Formula & Space group & Functional & Share of Se p in the states at the Fermi level [%] \\
\hline
MnMgNa2Se4 & P21/m, No. 11 & r²SCAN & 80 \\